crystal; symmetry; system; method; remark; result
Ga7AlN6P2; P3m1; neutral P vacancy (next to 4 Ga), 48-atom cell; SG4; -; density of states within about 0.4 eV of the Fermi level 0.088 states/eV per atom
monoclinic zirconium tantalum tungsten carbide (Zr2Ta2WC5); C2/m; neutral H in an interstitial position (H_i), 30-atom supercell; GGA-PBEsol; -; density of states within about 0.4 eV of the Fermi level 0.319 states/eV per atom
orthorhombic Ti2Rh4NiPd intermetallic; Cmmm; -; BEEF-vdW; -; density of states within about 0.4 eV of the Fermi level 0.923 states/eV per atom
gamma′-trinickel aluminide; Pm-3m; Cu-on-Ni substitution (Cu_Ni), substituted fraction x = 1/24; GGA-PBEsol; -; "density of states within about 0.4 eV of the Fermi level 0.959 states/eV per atom; spin polarisation near the Fermi level -20.26 %; net spin moment of the cell 4.352 μB; largest spin moment on one atom 0.241 μB"
tetragonal Ba3Mg4Zn4 intermetallic; I-42m; -; r²SCAN; -; density of states within about 0.4 eV of the Fermi level 0.785 states/eV per atom
V6Zn2N; P4/mmm; -; SG4; -; density of states within about 0.4 eV of the Fermi level 0.901 states/eV per atom
tetragonal Ba2LaPd4Sn3 intermetallic; P-4m2; -; HSE; -; density of states within about 0.4 eV of the Fermi level 0.481 states/eV per atom
monoclinic Y4SiSeS2; P2/m; -; GGA-PBEsol; -; "density of states within about 0.4 eV of the Fermi level 0.331 states/eV per atom; shear modulus (Hill average) 54.30 GPa; Young's modulus (Hill average) 134.8 GPa; Poisson's ratio (Hill average) 0.241"
HfIrAl2; Cmcm; Ni substituting for Ir, 1 in 8; HSE; -; density of states within about 0.4 eV of the Fermi level 0.310 states/eV per atom
cubic lithium strontium niobium oxide (Li3SrNb4O12); Im-3; neutral Li vacancy (V_Li), 40-atom supercell; HSE; -; density of states within about 0.4 eV of the Fermi level 0.105 states/eV per atom
In3Al3N4As2; Cm; neutral N vacancy (next to 3 Al), 36-atom cell; DFT-LDA; -; density of states within about 0.4 eV of the Fermi level 0.194 states/eV per atom
tetragonal LuB2C2; P4/mbm; -; SCAN; -; density of states within about 0.4 eV of the Fermi level 0.151 states/eV per atom
tetragonal zirconium tantalum cobalt silicide (ZrTaCoSi2); I-4m2; Fe-on-Co substitution (Fe_Co), substituted fraction x = 1/5; r²SCAN; -; "density of states within about 0.4 eV of the Fermi level 0.546 states/eV per atom; spin polarisation near the Fermi level 4.09 %; net spin moment of the cell 10.73 μB; largest spin moment on one atom 2.564 μB"
HfZr12Zn3; P4/mmm; neutral Hf-on-Zr antisite (site 1 of 5), 32-atom cell; r²SCAN+rVV10; -; density of states within about 0.4 eV of the Fermi level 0.953 states/eV per atom
tetragonal FeRh2Al3 intermetallic; P4/mmm; neutral Fe antisite on the Rh site (Fe_Rh), 24-atom supercell; rMS-RPBEl; -; "density of states within about 0.4 eV of the Fermi level 0.367 states/eV per atom; spin polarisation near the Fermi level -25.04 %; net spin moment of the cell 2.064 μB; largest spin moment on one atom 1.880 μB"
YCoGa5; P4/mmm; -; r²SCAN; -; density of states within about 0.4 eV of the Fermi level 0.306 states/eV per atom
monoclinic tin germanide (SnGe11); Pm; P-on-Ge substitution (P_Ge) (site 1 of 11), substituted fraction x = 1/44; GGA-PBEsol; doubtful; density of states within about 0.4 eV of the Fermi level 0.115 states/eV per atom
cubic Hf4Si3Ge; Pm-3m; -; GGA-PBEsol; -; "density of states within about 0.4 eV of the Fermi level 0.287 states/eV per atom; shear modulus (Hill average) 44.54 GPa; Young's modulus (Hill average) 119.7 GPa; highest zone-centre vibration of the computed cell 345.2 cm⁻¹; energy of mixing from HfSi and HfGe in the Fm-3m structure 1.584 meV/atom; Poisson's ratio (Hill average) 0.344"
rhombohedral Ga2Al3 intermetallic; R-3m; -; BLYP; -; density of states within about 0.4 eV of the Fermi level 0.375 states/eV per atom
rhombohedral BaSr2Cu intermetallic; R3m; -; HSEsol; -; density of states within about 0.4 eV of the Fermi level 0.869 states/eV per atom
La2Mo2O7; I41/amd; Se substituting for O (next to 2 Mo), 1 in 28; mTASK; -; "density of states within about 0.4 eV of the Fermi level 0.204 states/eV per atom; spin polarisation near the Fermi level 100 %; net spin moment of the cell 16 μB; largest spin moment on one atom 2.066 μB"
monoclinic indium selenide (In5Se6); C2/m; Cl-on-Se substitution (Cl_Se) (site 2 of 2), x_Cl = 5.56%; r²SCAN; -; density of states within about 0.4 eV of the Fermi level 0.196 states/eV per atom
Ag2MnAlS4; I-4; neutral Ag vacancy (site 1 of 2), 32-atom cell; r²SCAN+rVV10; doubtful: the average over energy may be far from the value at the Fermi level itself, and can even change the other way; density of states within about 0.4 eV of the Fermi level 0.367 states/eV per atom
tetragonal La4Rh intermetallic; I4_1/amd; neutral Rh vacancy (V_Rh), 30-atom supercell; HSE; -; density of states within about 0.4 eV of the Fermi level 1.034 states/eV per atom
A15 Ta3Au; Pm-3n; Ti substituting for Au, 1 in 8; optB88-vdW; -; density of states within about 0.4 eV of the Fermi level 1.032 states/eV per atom
rhombohedral Sc2AsO; R-3m; Cl-on-O substitution (Cl_O), x_Cl = 14.3%; r²SCAN; -; density of states within about 0.4 eV of the Fermi level 0.360 states/eV per atom
monoclinic Ge3Sb2SeTe5; Cm; -; HSE; doubtful; density of states within about 0.4 eV of the Fermi level 0.203 states/eV per atom
tetragonal barium niobium oxide (Ba2Nb5O9); P4/mmm; Sc-on-Ba substitution (Sc_Ba), substituted fraction x = 1/4; HSE; -; density of states within about 0.4 eV of the Fermi level 0.130 states/eV per atom
trigonal TiMoS3Te; P3m1; -; r²SCAN+D3(BJ); -; density of states within about 0.4 eV of the Fermi level 0.382 states/eV per atom
tetragonal strontium platinum gallium germanide (SrPt2GaGe); P4/nmm; neutral Sr vacancy (V_Sr), 30-atom supercell; HSE; -; density of states within about 0.4 eV of the Fermi level 0.464 states/eV per atom
tetragonal W5Mo intermetallic; P4/mmm; vanadium-on-W substitution (site 3 of 3), substituted fraction x = 1/20; r²SCAN+SOC; -; density of states within about 0.4 eV of the Fermi level 0.420 states/eV per atom
tetragonal Mg2Au2Ag intermetallic; P4/mbm; neutral Au vacancy (V_Au), 30-atom supercell; r²SCAN; -; density of states within about 0.4 eV of the Fermi level 0.298 states/eV per atom